compound  method  shortest Ta–Al bond length between adsorbate and surface [Å]  minimum Ta-Ta bond length between adsorbate and surface [Å]  shortest C–Al bond length between adsorbate and surface [Å]  shortest Cl–Al bond length between adsorbate and surface [Å]  r_max(Ta–C), adsorbate-internal bonds [Å]  C-C bond length of the adsorbed species [Å]
Ta(C2H4)(CH3)3Cl on the Al-terminated (110) surface of Al3Ta  rev-vdW-DF2  2.88  3.01  2.07  2.30  2.57  1.48